DFT results

- Hf$_{0.5}$Zr$_{0.5}$O$_2$:La,Sc (antipolar Pbca, La = 6.25% of cations, Sc = 6.25% of cations, compensating V_O = 3.12% of O sites), stress-free, one quasi-random Hf14Zr14La2Sc2O62 cell: r2SCAN+rVV10 mean Bader charge of La 2.12 e, mean Bader charge of Hf 2.71 e, mean Bader charge of Zr 2.68 e, mean Bader charge of Sc 2.14 e, mean Bader charge of O -1.36 e
- polar orthorhombic Hf$_{0.5}$Zr$_{0.5}$O$_2$ (space group 29) with cation-site La at 6.25% and compensating O vacancies on 1.56% of the O sublattice, (111) film at +3% biaxial strain, one quasi-random Hf15Zr15La2O63 cell: r2SCAN+rVV10 mean Bader charge of La 2.15 e, mean Bader charge of Hf 2.73 e, mean Bader charge of Zr 2.68 e, mean Bader charge of O -1.36 e
- ZrO$_2$:La,Si (antipolar Pbca, La = 6.25% of cations, Si = 3.12% of cations, compensating V_O = 1.56% of O sites), stress-free, one quasi-random Zr29La2SiO63 cell: r2SCAN+rVV10 mean Bader charge of La 2.15 e, mean Bader charge of Zr 2.68 e, mean Bader charge of Si 3.30 e, mean Bader charge of O -1.35 e
- dual cation-doped m-HfO$_2$ (P21/c) with La on 12.5% and Ge on 6.25% of cation sites and charge-compensating vacancies on 3.12% of O sites, stress-free, one quasi-random Hf26La4Ge2O62 cell: r2SCAN+rVV10 (remark: the monoclinic phase is strongly distorted) mean Bader charge of La 2.15 e, mean Bader charge of Hf 2.71 e, mean Bader charge of Ge 2.49 e, mean Bader charge of O -1.36 e
- polar orthorhombic ZrO$_2$ whose cation sites are 3.12% La and 3.12% Ga, with 1.56% of the O sites vacant to compensate, stress-free, one quasi-random Zr30LaGaO63 cell: r2SCAN+rVV10 mean Bader charge of La 2.12 e, mean Bader charge of Zr 2.69 e, mean Bader charge of Ga 1.99 e, mean Bader charge of O -1.34 e
- dual cation-doped m-ZrO$_2$ (P21/c) with La on 6.25% and Y on 6.25% of cation sites and charge-compensating vacancies on 3.12% of O sites, stress-free, one quasi-random Zr28La2Y2O62 cell: r2SCAN+rVV10 mean Bader charge of La 2.15 e, mean Bader charge of Zr 2.67 e, mean Bader charge of Y 2.24 e, mean Bader charge of O -1.35 e
- monoclinic (P21/c) ZrO2 with La on 6.25% of the cation sites, compensating vacancies on 1.56% of the O sites and uncompensated vacancies on 1.56% of the O sites, stress-free, one quasi-random Zr30La2O62 cell: r2SCAN+rVV10 mean Bader charge of La 2.04 e, mean Bader charge of Zr 2.64 e, mean Bader charge of O -1.34 e
- polar orthorhombic ZrO$_2$ whose cation sites are 3.12% La and 3.12% Y, with 1.56% of the O sites vacant to compensate, stress-free, one quasi-random Zr30LaYO63 cell: r2SCAN+rVV10 mean Bader charge of La 2.12 e, mean Bader charge of Zr 2.68 e, mean Bader charge of Y 2.25 e, mean Bader charge of O -1.35 e
- m-phase HfO$_2$ (P21/c) containing lanthanum at 3.12% and tantalum at 3.12% of all cations, stress-free, one quasi-random Hf30LaTaO64 cell: r2SCAN+rVV10 mean Bader charge of La 2.14 e, mean Bader charge of Hf 2.72 e, mean Bader charge of Ta 3.04 e, mean Bader charge of O -1.36 e
- P42/nmc Hf$_{0.5}$Zr$_{0.5}$O$_2$ containing 3.12 cation% La, 3.12 cation% Ga and compensating vacancies on 1.56% of O sites, stress-free, one quasi-random Hf15Zr15LaGaO63 cell: r2SCAN+rVV10 mean Bader charge of La 2.15 e, mean Bader charge of Hf 2.73 e, mean Bader charge of Zr 2.69 e, mean Bader charge of Ga 2.00 e, mean Bader charge of O -1.36 e
- dual cation-doped m-Hf$_{0.5}$Zr$_{0.5}$O$_2$ (P21/c) with La on 3.12% and Sc on 3.12% of cation sites and charge-compensating vacancies on 1.56% of O sites, stress-free, one quasi-random Hf15Zr15LaScO63 cell: r2SCAN+rVV10 mean Bader charge of La 2.13 e, mean Bader charge of Hf 2.72 e, mean Bader charge of Zr 2.68 e, mean Bader charge of Sc 2.13 e, mean Bader charge of O -1.35 e
- dual cation-doped m-HfO$_2$ (P21/c) with La on 6.25% and Al on 6.25% of cation sites and charge-compensating vacancies on 3.12% of O sites, stress-free, one quasi-random Hf28La2Al2O62 cell: r2SCAN+rVV10 mean Bader charge of La 2.14 e, mean Bader charge of Hf 2.71 e, mean Bader charge of Al 2.59 e, mean Bader charge of O -1.38 e
- (La, Nb)-codoped t-ZrO$_2$ (P42/nmc) with dopants on 6.25% and 6.25% of cation sites, respectively, clamped to the polar phase's (001) plane at -2% biaxial strain, in its own lowest orientation, one quasi-random Zr28La2Nb2O64 cell: r2SCAN+rVV10 mean Bader charge of La 2.15 e, mean Bader charge of Zr 2.69 e, mean Bader charge of Nb 2.83 e, mean Bader charge of O -1.33 e
- tetragonal (P42/nmc) ZrO2 with La on 6.25% of the cation sites, Ge on 3.12% of the cation sites and compensating vacancies on 1.56% of the O sites, stress-free, one quasi-random Zr29La2GeO63 cell: r2SCAN+rVV10 mean Bader charge of La 2.16 e, mean Bader charge of Zr 2.69 e, mean Bader charge of Ge 2.48 e, mean Bader charge of O -1.35 e
- monoclinic (P21/c) ZrO2 with La on 6.25% of the cation sites and Ta on 6.25% of the cation sites, clamped to the polar phase's (001) plane at -2% biaxial strain, in its own lowest orientation, one quasi-random Zr28La2Ta2O64 cell: r2SCAN+rVV10 mean Bader charge of La 2.13 e, mean Bader charge of Zr 2.68 e, mean Bader charge of Ta 3.03 e, mean Bader charge of O -1.33 e
- (La, W)-codoped t-HfO$_2$ (P42/nmc) with dopants on 6.25% and 3.12% of cation sites, respectively, stress-free, one quasi-random Hf29La2WO64 cell: r2SCAN+rVV10 (remark: the tetragonal cell is distorted, and is tetragonal only on average) mean Bader charge of La 2.16 e, mean Bader charge of Hf 2.73 e, mean Bader charge of W 3.09 e, mean Bader charge of O -1.35 e